initially bare monoclinic HfO2(-111), after adsorbing 5.3 HBr per nm², 1.31 nm² cell | r2SCAN+rVV10 (remark: a rebuilt layer, which a real surface needn't reach) | mean Bader charge (added Br bonded to 1 Hf): -0.66 e | mean Br-Hf bond length (added Br bonded to 1 Hf): 2.669 Å
AlN(0001) with every outermost Al singly capped (NH2:NH3 = 3:1), following NH2 → Br ligand exchange at 9.0 nm⁻², 1.00 nm² surface cell | r2SCAN+rVV10 (remark: a rebuilt layer, which a real surface needn't reach; the polar slab has an unscreened field) | mean Bader charge (added Br bonded to 1 Al): -0.79 e | mean Br-Al bond length (added Br bonded to 1 Al): 2.320 Å
mono-H-terminated Si(100)-(2×1) (one H bonded to each dimer atom) following adsorption of 3.4 HCl per nm², 1.18 nm² surface cell | r2SCAN+rVV10 (remark: a rebuilt layer, which a real surface needn't reach) | mean Bader charge (added H bonded to 1 Si): -0.67 e | mean H-Si bond length (added H bonded to 1 Si): 1.487 Å
initially bare amorphous Al2O3, after adsorbing 9.9 HCl per nm², 1.11 nm² cell | r2SCAN+rVV10 (remark: a rebuilt layer, which a real surface needn't reach; one patch of a glass that a learned potential made) | mean Bader charge (added H bonded to 1 O): 0.63 e | mean H-O bond length (added H bonded to 1 O): 0.988 Å
SiO2(0001) (α-quartz, initially bare, Si-O-Si terminated) after O → 2 Cl substitution at 1.4 sites/nm², 1.44 nm² surface cell | r2SCAN+rVV10 (remark: a rebuilt layer, which a real surface needn't reach) | mean Bader charge (added Cl bonded to 1 Si): -0.78 e | mean Cl-Si bond length (added Cl bonded to 1 Si): 2.010 Å
originally adsorbate-free amorphous InGaZnO4 following oxygen-to-chlorine exchange (3.4 O removed per nm², 2 Cl added per O removed), 1.16 nm² surface cell | r2SCAN+rVV10 (remark: a rebuilt layer, which a real surface needn't reach; one patch of a glass that a learned potential made) | mean Bader charge (added Cl bonded to 1 Ga): -0.59 e | mean Cl-Ga bond length (added Cl bonded to 1 Ga): 2.142 Å
hydroxylated β-Ga2O3(010), with 5.8 terminal OH and 5.8 bridging OH per nm², after replacing 5.8 OH per nm² by Br, 1.37 nm² cell | r2SCAN+rVV10 | mean Bader charge (added Br bonded to 1 Ga): -0.56 e | mean Br-Ga bond length (added Br bonded to 1 Ga): 2.392 Å
O-covered Ru(0001) at a coverage of 5.3 O atoms/nm², starting from the clean surface, 0.76 nm² surface cell | r2SCAN+rVV10 | mean Bader charge (added O bonded to 3 Ru, in an hcp hollow): -0.89 e | mean O-Ru bond length (added O bonded to 3 Ru, in an hcp hollow): 1.995 Å